DFT results

MoMgSe4 (C2/c, monoclinic) by rMS-RPBEl -> density of states within about 0.4 eV of the Fermi energy 0.356 states/eV per atom
AuLiPd6Pt4 (I4/mmm, tetragonal) by PBEsol -> density of states within about 0.4 eV of the Fermi energy 1.281 states/eV per atom, shear modulus (VRH average) 63.18 GPa, E_VRH 171.5 GPa, elastic tensor component C11 251.7 GPa, elastic tensor component C12 179.4 GPa, elastic tensor component C13 173.5 GPa
CuIn2 (Fm-3m) by r²SCAN -> density of states within about 0.4 eV of the Fermi energy 0.315 states/eV per atom, highest Γ-point phonon frequency of the simulation cell 169.9 cm^-1
nickel disilicide (NiSi2) (Pnnm, orthorhombic) by r²SCAN+rVV10 -> density of states within about 0.4 eV of the Fermi energy 0.298 states/eV per atom
ZnMnGe (I4/mmm, tetragonal) by vdW-DF-cx -> density of states within about 0.4 eV of the Fermi energy 0.453 states/eV per atom, near-EF spin polarization -25.80 %, maximum site-projected spin moment 2.267 μB
AlTi4Sb (P-1, triclinic) by PBEsol -> density of states within about 0.4 eV of the Fermi energy 0.904 states/eV per atom
Pt3Zr2Y (P4/mmm, tetragonal) by PBEsol -> density of states within about 0.4 eV of the Fermi energy 0.855 states/eV per atom, highest Γ-point phonon frequency of the simulation cell 200.8 cm^-1
NiNbTa (P4/nmm, tetragonal) by PBEsol -> density of states within about 0.4 eV of the Fermi energy 0.844 states/eV per atom